Calculated properties

formula	space group	system	theory	result
lithium niobite	P6$_3$/mmc, hexagonal	-	PBEsol	calculated smallest direct gap 1.664 eV
B$_2$AsSb	R3m, rhombohedral	-	HSE06	calculated smallest direct gap 1.892 eV
Na$_2$ScBiSe$_2$S$_2$	P2/m, monoclinic	(001) in-plane biaxial strain of +1%	r²SCAN	calculated smallest direct gap 2.196 eV
SnZrO$_3$	Amm2, orthorhombic	(010) in-plane biaxial strain of +0.5%	r²SCAN	calculated smallest direct gap 2.843 eV
KInF3	R3	-	evGW0@r2SCAN	calculated smallest direct gap 6.816 eV
HfZr$_3$Se$_{12}$	Cm, monoclinic	uniaxial strain ∥ [010]: -3%	r2SCANh	calculated smallest direct gap 1.139 eV
GaSCl	P3m1, trigonal	-	HSE06+D3	calculated smallest direct gap 3.888 eV; energy relative to the R3m structure 1.65 meV/atom
K$_5$AuAs$_2$	R$\bar{3}$m, rhombohedral	-	B1WC	calculated smallest direct gap 1.827 eV
Cs$_2$ScI$_5$	P4/mmm, tetragonal	uniaxial strain ∥ [001]: -1.5%	PBEsol	calculated smallest direct gap 1.895 eV
Sn$_4$HfS$_4$Se$_6$	P3m1, trigonal	same cell size and shape as Sn$_4$GeS$_4$Se$_6$	TASK	calculated smallest direct gap 1.843 eV
pyrochlore calcium pyrotantalate	-	-	HSEsol	calculated smallest direct gap 3.715 eV
Na$_3$TeF	Pm$\bar{3}$m, cubic	-	PBEsol+D3(BJ)	calculated smallest direct gap 2.765 eV